Simulation summary

CoNi2Ga (space group P4/mmm, no. 123), -2% uniaxial strain along [001]
functional: OFR2
mean atomic volume: 11.1 A^3/atom

ScTlGeCl6 (space group P312, no. 149)
functional: r²SCAN
remark: doubtful
conduction-band effective mass: 3.79 m_e

Mo4Pt3Rh (space group Cmm2, no. 35)
functional: r²SCAN
resistivity ρ at 300 K: 13.7 μΩ-cm

TiVSi (space group P4/nmm, no. 129), -2% uniaxial strain along [100]
functional: r2SCAN+rVV10
DOS within ~0.2 eV of EF: 0.502 states/eV per atom

Se2O (space group C2, no. 5)
functional: HSE06+D3
ρ: 4.357 g/cm^3
average nearest-neighbor distance ⟨dNN⟩: 1.843 Å
lattice parameter a: 6.951 Å
unit cell dimension b: 4.467 Å
cell parameter along the c axis: 4.270 Å
cell angle beta (conventional cell): 89.63 degrees

Ba4PI4Br (space group C2/m), +1.6% biaxial strain in the (100) plane, other dimensions held
functional: revPBE0
computed band gap: 3.25 eV

Rb3LiI8 (space group Cm)
functional: PBEsol
ρ: 3.925 g/cm^3
average nearest-neighbor distance ⟨dNN⟩: 3.057 Å
lattice parameter a: 20.91 Å
unit cell dimension b: 6.518 Å
cell parameter along the c axis: 8.467 Å
cell angle beta (conventional cell): 110.4 degrees

Co9CuPd2 (space group Immm, no. 71)
functional: EAM (force field)
isotropic aggregate VS: 2.394 km/s
θD from elastic constants: 350.8 K